First-principles data

At the r2SCAN level, FePd<sub>6</sub>Pt (Fm-3m) shows a ΔE<sub>f</sub> of -0.1 eV atom⁻¹.
According to r2SCAN, NaAuHfO<sub>3</sub> (C2/m) has a ΔE<sub>f</sub> of -2.4 eV atom⁻¹.
According to r2SCAN, LaMgTiN<sub>3</sub> (Pna2<sub>1</sub>) has a ΔE<sub>f</sub> of -1.5 eV atom⁻¹.
At the r2SCAN level, PdHf<sub>2</sub>O<sub>5</sub> (P1) shows a ΔE<sub>f</sub> of -2.9 eV atom⁻¹.
According to r2SCAN+rVV10, CaTe (F-43m) has a ΔE<sub>f</sub> of -1.6 eV atom⁻¹. In experiments on CaTe (NaCl type, Fm-3m), the formation enthalpy is -65 kcal/mol, or -1.41 eV/atom (298 K).
According to r2SCAN+U+rVV10, Mg<sub>2</sub>O(SO<sub>4</sub>) (Pnma) has a ΔE<sub>f</sub> of -2.4 eV atom⁻¹.
At the r2SCAN level, Ba<sub>2</sub>PtSiO<sub>6</sub> (C2/c) shows a ΔE<sub>f</sub> of -2.5 eV atom⁻¹.
According to r2SCAN+rVV10, Sc<sub>4</sub>As<sub>2</sub>S<sub>3</sub> (C2/m) has a ΔE<sub>f</sub> of -1.9 eV atom⁻¹.
At the r2SCAN level, Hf<sub>5</sub>B<sub>2</sub> (C2/m) shows a ΔE<sub>f</sub> of -0.4 eV atom⁻¹.
According to r2SCAN+rVV10, RhInSb2 (C2/c) has a ΔE<sub>f</sub> of -0.4 eV atom⁻¹.
At the r2SCAN+U level, CuNi<sub>4</sub>O<sub>5</sub> (C2/m) shows a ΔE<sub>f</sub> of -1.1 eV atom⁻¹.
According to r2SCAN+rVV10, Zn3InBi3 (P3m1) has a ΔE<sub>f</sub> of 0.2 eV atom⁻¹.
At the r2SCAN level, As<sub>16</sub>O<sub>41</sub> (C2) shows a ΔE<sub>f</sub> of -1.1 eV atom⁻¹.
According to r2SCAN, YF<sub>3</sub> (Pm-3m) has a ΔE<sub>f</sub> of -4.4 eV atom⁻¹. Measurements on YF3 (orthorhombic, Pnma) find a formation enthalpy of -1718 kJ/mol.
At the r2SCAN level, Ni<sub>3</sub>Mo<sub>2</sub>N<sub>4</sub> (R-3m) shows a ΔE<sub>f</sub> of -0.2 eV atom⁻¹.
At the r2SCAN level, SrTa<sub>3</sub>Au (Pmma) shows a ΔE<sub>f</sub> of -0.3 eV atom⁻¹.
At the r2SCAN+rVV10 level, SrGa<sub>2</sub>BiAs (P2/m) shows a ΔE<sub>f</sub> of -0.6 eV atom⁻¹.
According to r2SCAN+U+rVV10, CoSnF<sub>7</sub> (P2<sub>1</sub>/c) has a ΔE<sub>f</sub> of -2.4 eV atom⁻¹.
At the r2SCAN level, Zr<sub>3</sub>MoN<sub>6</sub> (P2<sub>1</sub>) shows a ΔE<sub>f</sub> of -1.3 eV atom⁻¹.
At the rev-vdW-DF2 level, Sr<sub>2</sub>HI<sub>2</sub> (P-4m2) shows a ΔE<sub>f</sub> of -1.2 eV atom⁻¹.
According to r2SCAN, BaGa3SbO5 (P-1) has a ΔE<sub>f</sub> of -2.0 eV atom⁻¹.
At the r2SCAN level, CrIrSi<sub>2</sub> (P2<sub>1</sub>/m) shows a ΔE<sub>f</sub> of -0.4 eV atom⁻¹.
At the r2SCAN+rVV10 level, Cu2MgSiTe3S (Cm) shows a ΔE<sub>f</sub> of -0.4 eV atom⁻¹.
According to r2SCAN, Sc3MgSi (P4/nmm) has a ΔE<sub>f</sub> of -0.3 eV atom⁻¹.
At the r2SCAN+rVV10 level, NbMoMn<sub>3</sub>P<sub>5</sub> (P6<sub>3</sub>mc) shows a ΔE<sub>f</sub> of -0.7 eV atom⁻¹.
At the r2SCAN level, Rh<sub>40</sub>Be<sub>19</sub>Si<sub>21</sub> (I4/m) shows a ΔE<sub>f</sub> of -0.8 eV atom⁻¹.
At the r2SCAN level, LiFe<sub>3</sub>Ni<sub>3</sub>SiP<sub>3</sub> (P-6m2) shows a ΔE<sub>f</sub> of -0.4 eV atom⁻¹.
According to r2SCAN+rVV10, MgCN2 (Cmcm) (no spin) has a ΔE<sub>f</sub> of -0.7 eV atom⁻¹. Measurements on MgCN2 (R-3m) find a formation enthalpy of -61 kcal/mol (298 K).
At the r2SCAN+U level, BaCoPtO4 (P-1) shows a ΔE<sub>f</sub> of -1.6 eV atom⁻¹.
At the r2SCAN+rVV10 level, Y<sub>4</sub>Zr<sub>4</sub>O<sub>5</sub>N<sub>4</sub>I<sub>6</sub> (P-4m2) shows a ΔE<sub>f</sub> of -2.5 eV atom⁻¹.
According to r2SCAN+rVV10, MgZrSe<sub>3</sub> (C2/m) has a ΔE<sub>f</sub> of -1.5 eV atom⁻¹.
According to r2SCAN+U, Zn<sub>2</sub>WO<sub>4</sub> (P4<sub>1</sub>22) has a ΔE<sub>f</sub> of -1.8 eV atom⁻¹.